DFT results

With r²SCAN, we obtain for Y5Si3 (P63/mcm) (-1.5% uniaxial strain along [0001]) a mean transverse normal strain of 0.233 %.

With PBEsol, we obtain for trigonal CoTe2Zn (P-3m1) (+0.75% uniaxial strain along [11-20]) a mean transverse normal strain of -0.292 %.

With PBEsol, we obtain for rhombohedral BaO3Ti (+1.6% uniaxial strain along [0001]) a mean transverse normal strain of -0.167 %.

With PBEsol, we obtain for α-LiFeO2-type InLiO2 (+1% uniaxial strain along [001]) a mean transverse normal strain of -0.215 %.